First-principles data

Sn2BaTe3 (11-20) surface (space group P-3m1), 9.2 Å film | PET-OMat-S (machine-learned potential) | surface energy 0.20 J/m2
SnSi8C (space group R3m) | HISS | theoretical band gap 0.00 eV
AlCoMn2 (space group F-43m), ruthenium-on-cobalt substitution, 1 in 8 | r2SCAN+rVV10 | net spin moment of the cell 63 μB | largest spin moment on one atom 3.672 μB
HfY4N5 (110) surface (space group I4/m), 21.3 Å film | DFT (LDA) | work function 1.32 eV
Cu3PS4 (space group P-43m), neutral sulfur interstitial, 32-atom cell | DFT (r2SCAN) | largest shift of a host atom 1.511 Å
Ru2MnTa3 (110) surface (space group P4/mmm), 8.6 Å film | DFT-PBEsol | work function 4.68 eV
Pd14SnSb (space group P4/mmm) | DFT (r2SCAN) | density of states within about 0.4 eV of the Fermi level 0.957 states/eV per atom
FeScGe (space group P4/nmm), neutral scandium vacancy, 24-atom cell | DFT-PBEsol | density of states within about 0.4 eV of the Fermi level 0.993 states/eV per atom | spin polarisation near the Fermi level -32.83 % | net spin moment of the cell 10.47 μB | largest spin moment on one atom 1.544 μB
SnAu2Ba2 (space group Immm) | DFT-PBEsol | lowest optical phonon at the zone centre (negative if imaginary) 51.73 cm⁻¹
ordered PdAl0.9375Ga0.0625 (space group Fm-3m) | r2SCAN+D3(BJ) | density of states within about 0.4 eV of the Fermi level 0.319 states/eV per atom
Rb2KTcO4 (space group I-4), (100) surface, 9.5 Å film | DFT (r2SCAN) | theoretical smallest direct gap 0.461 eV
ordered Sc0.2Al0.8N (space group Cm), neutral scandium-on-aluminum antisite defect (site 3 of 4), 50-atom cell, from the pure elements | DFT-PBEsol | formation energy -0.11 eV
Nb2CdO6 (space group C2/m) | DFT-PBEsol | mean electronic relative permittivity 4.857 | long-wavelength refractive index (mean over directions) 2.204
CoAgF4 (010) surface (space group Cmmm), 3.6 Å film | PBEsol+U (remark: not the ground state) | net magnetic moment 0.67 μB/atom
Ta2AlScO8 (010) surface (space group Cmmm), 10.1 Å film | SOGGA | theoretical band gap 2.10 eV
Al3Ga4ScN8 (space group Cm), neutral aluminum vacancy (site 1 of 3), 32-atom cell, from the pure elements | DFT (r2SCAN) (remark: doubtful: the cell, or its vacuum, may be too small for this result) | formation energy 8.82 eV